Calculated properties

Task: estimate the PBEsol, with faces that a learned potential relaxed and DFT didn't result for CdB14As4P12 (P-42m, no. 111).
Answer: E_form of a 5 nm particle from MLFF-relaxed slabs not re-relaxed in DFT -0.155 eV atom⁻¹

Task: estimate the r2SCAN, with faces that a learned potential relaxed and DFT didn't result for CrB-type TiB.
Answer: E_form of a 5 nm particle from MLFF-relaxed slabs not re-relaxed in DFT -0.626 eV atom⁻¹

Task: estimate the r2SCAN+rVV10, with faces that a learned potential relaxed and DFT didn't result for In5As3Te2 (P3m1, no. 156).
Answer: E_form of a 5 nm particle from MLFF-relaxed slabs not re-relaxed in DFT -0.213 eV atom⁻¹

Task: estimate the r2SCAN, with faces that a learned potential relaxed and DFT didn't result for CsNb3O7 (Pnma, no. 62).
Answer: E_form of a 5 nm particle from MLFF-relaxed slabs not re-relaxed in DFT -2.624 eV atom⁻¹

Task: estimate the PBEsol, with faces that a learned potential relaxed and DFT didn't result for beta-Nb2N.
Answer: E_form of a 5 nm particle from MLFF-relaxed slabs not re-relaxed in DFT -0.754 eV atom⁻¹

Q: What does r2SCAN, with faces that a learned potential relaxed and DFT didn't give for CaFe3B2 (P6/mmm)?
A: The E_form of a 5 nm particle from MLFF-relaxed slabs not re-relaxed in DFT is 0.055 eV atom⁻¹.

Q: What does r2SCAN, with faces that a learned potential relaxed and DFT didn't give for ZnGa2GeAs4 (I-42m, no. 121)?
A: The E_form of a 5 nm particle from MLFF-relaxed slabs not re-relaxed in DFT is -0.178 eV atom⁻¹.

Task: estimate the r2SCAN+U, with faces that a learned potential relaxed and DFT didn't result for BaCu2O4 (P4/mnc).
Answer: E_form of a 5 nm particle from MLFF-relaxed slabs not re-relaxed in DFT -1.268 eV atom⁻¹

Q: What does r2SCAN+rVV10, with faces that a learned potential relaxed and DFT didn't give for KGa5Ge3Si12Se4 (P-3m1, no. 164)?
A: The E_form of a 5 nm particle from MLFF-relaxed slabs not re-relaxed in DFT is -0.130 eV atom⁻¹.

Q: What does r2SCAN+rVV10, with faces that a learned potential relaxed and DFT didn't give for K2ZnSiSe4 (I-42m, no. 121)?
A: The E_form of a 5 nm particle from MLFF-relaxed slabs not re-relaxed in DFT is -0.969 eV atom⁻¹.

Q: What does r2SCAN, with faces that a learned potential relaxed and DFT didn't give for TiO2 (I4/m, no. 87)?
A: The E_form of a 5 nm particle from MLFF-relaxed slabs not re-relaxed in DFT is -3.195 eV atom⁻¹.

Task: estimate the PBEsol, with faces that a learned potential relaxed and DFT didn't result for NaSr2(SO4)2(OH) (P31, no. 144).
Answer: E_form of a 5 nm particle from MLFF-relaxed slabs not re-relaxed in DFT -2.056 eV atom⁻¹

Task: estimate the r2SCAN, with faces that a learned potential relaxed and DFT didn't result for Sr3Cu2F12 (Ia-3d, no. 230).
Answer: E_form of a 5 nm particle from MLFF-relaxed slabs not re-relaxed in DFT -2.949 eV atom⁻¹

Q: What does r2SCAN, with faces that a learned potential relaxed and DFT didn't give for LaNiO3 (Pbcm, no. 57)?
A: The E_form of a 5 nm particle from MLFF-relaxed slabs not re-relaxed in DFT is -2.236 eV atom⁻¹.

Q: What does r2SCAN+rVV10, with faces that a learned potential relaxed and DFT didn't give for LaGaSb2 (Cmcm, no. 63)?
A: The E_form of a 5 nm particle from MLFF-relaxed slabs not re-relaxed in DFT is -0.657 eV atom⁻¹.

Q: What does r2SCAN+rVV10, with faces that a learned potential relaxed and DFT didn't give for CsAsSe6 (Pmn21)?
A: The E_form of a 5 nm particle from MLFF-relaxed slabs not re-relaxed in DFT is -0.270 eV atom⁻¹.

Task: estimate the r2SCAN, with faces that a learned potential relaxed and DFT didn't result for K2Mg3Mo6O16 (P-3m1, no. 164).
Answer: E_form of a 5 nm particle from MLFF-relaxed slabs not re-relaxed in DFT -2.213 eV atom⁻¹